First-principles data

r2SCAN+rVV10 on r2SCAN geometries gives brittle cleavage along a (111) sheet of Zn solutes occupying Al lattice sites in Al (Fm3̄m, cubic) (Γ_Zn = 3.63 nm⁻² (1 per 4 primitive 2D cells), cell charge q = 0, cleaved between atomic planes spaced by 2.30 Å) (remark: not checked against measurements) a change in unrelaxed cleavage energy per Zn atom with respect to the pristine crystal of -0.07 eV, a rigid-block cohesive strength estimated at the separation of maximum traction in r2SCAN of 13.7 GPa and a relative change in maximum cleavage stress with respect to the pristine crystal, estimated at the separation where the r²SCAN traction peaks of -2.1 %.

r2SCAN+rVV10 on r2SCAN geometries gives brittle cleavage along a (111) sheet of Zn solutes occupying Cu lattice sites in Cu (Fm3̄m, cubic) (Γ_Zn = 4.52 nm⁻² (1 per 4 primitive 2D cells), cell charge q = 0, cleaved between atomic planes spaced by 2.06 Å) (remark: not checked against measurements) a change in unrelaxed cleavage energy per Zn atom with respect to the pristine crystal of -0.26 eV, a rigid-block cohesive strength estimated at the separation of maximum traction in r2SCAN of 22.8 GPa and a relative change in maximum cleavage stress with respect to the pristine crystal, estimated at the separation where the r²SCAN traction peaks of -5.3 %.